At the PBE0@PBE level, Mo$_4$S$_4$SeTe$_3$ (space group Cm) shows a calculated max. energy gap near E$_F$ of 1.603 eV and a calculated occupied-unoccupied gap of 1.603 eV.
According to r²SCAN, a substitutional mercury impurity at the silver site (HgAg) in stannite-type silver zinc tin sulfide (1 in 8) has a substitution energy E$_{sub}$ of 0.97 eV.
According to rVV10, 1T-titanium diselenide (space group P$\bar{3}$m1) has a N(E) within ~0.4 eV of E$_F$ of 0.386 states/eV per atom.
At the PBEsol level, Ba$_4$Sr$_2$N$_3$H$_3$ (space group C2/m) shows a ρ of 5.112 g/cc, an average nearest-neighbor distance of 2.648 Å, an a-axis length of 6.563 Å, a b-axis lattice constant of 11.47 Å, a unit cell dimension c of 6.643 Å and a lattice angle β of the conventional cell of 90.71 deg.